{"compound": "triclinic C12H10Br3N2Sb", "space_group": "P-1", "method": "r2SCAN+rVV10", "E_above_hull [meV per atom]": 221, "E_coh [eV/atom]": 4.83, "density [g/cm³]": 2.52, "DFT+SOC formation energy [eV/atom]": -0.089}
{"compound": "tetragonal NiCu2Al3", "space_group": "P4/mmm", "method": "r²SCAN", "remark": "metallic, and in good metals electrons carry most of the heat", "electronic thermal conductivity LσT at 300 K (Wiedemann–Franz) [W m⁻¹ K⁻¹]": 100, "bulk modulus divided by modulus of rigidity": 2.26, "longitudinal sound velocity [km/s]": 6.36, "vt [km/s]": 3.35, "Debye velocity [km/s]": 3.75, "Debye temp. [K]": 481, "theoretical minimum κL [W m⁻¹ K⁻¹]": 1.4}